Simulation summary

When the reaction Ga* + F* + CH4(g) → Ga(CH3)* + HF(g) at a top Ga atom (originally bonded to 3 F and 2 O) on fluorinated β-Ga2O3 (010) surface with an F coverage of 11.6 nm⁻² (1.37 nm² slab cell) is calculated with ωB97M-V//r²SCAN+rVV10 (remark: not checked against measurements; the surface is metastable, as it has a lower form), the ΔE_uptake of the ligand is 1.00 eV.